| crystal | symmetry | system | method | result |
|---|---|---|---|---|
| 1T-PdSe2 | - | - | PBEsol+DMFT | maximum long-time d-shell magnetic moment in the paramagnetic phase 0.019 μB; instantaneous d-shell moment (maximum over sites) 0.952 μB; quasiparticle mass enhancement 1/Z 1.034 |
| CaLaTi2O6 | R32 | - | PBEsol+DMFT | maximum long-time d-shell magnetic moment in the paramagnetic phase 0.206 μB; instantaneous d-shell moment (maximum over sites) 1.263 μB; quasiparticle mass enhancement 1/Z 1.411 |
| ScCo3B2 | P6/mmm | - | PBEsol+DMFT | maximum long-time d-shell magnetic moment in the paramagnetic phase 0.123 μB; instantaneous d-shell moment (maximum over sites) 1.409 μB; quasiparticle mass enhancement 1/Z 1.298 |
| W4Rh | I4/m | on the lattice of W4Ag | PBEsol+DMFT | maximum long-time d-shell magnetic moment in the paramagnetic phase 0.141 μB; instantaneous d-shell moment (maximum over sites) 1.296 μB; quasiparticle mass enhancement 1/Z 1.056 |
| VZrCN | R3m | - | PBEsol+DMFT | maximum long-time d-shell magnetic moment in the paramagnetic phase 0.303 μB; instantaneous d-shell moment (maximum over sites) 1.792 μB; quasiparticle mass enhancement 1/Z 1.325 |
| TiAuGa | F-43m | -1.2% biaxial strain in the (001) plane | PBEsol+DMFT | maximum long-time d-shell magnetic moment in the paramagnetic phase 0.025 μB; instantaneous d-shell moment (maximum over sites) 1.626 μB |
| antiperovskite Mn3ZnN | Pm-3m | - | PBEsol+DMFT | maximum long-time d-shell magnetic moment in the paramagnetic phase 3.057 μB; instantaneous d-shell moment (maximum over sites) 3.329 μB |
| BaRuN | P42/mmc | - | PBEsol+DMFT | maximum long-time d-shell magnetic moment in the paramagnetic phase 0.477 μB; instantaneous d-shell moment (maximum over sites) 1.590 μB; quasiparticle mass enhancement 1/Z 1.591 |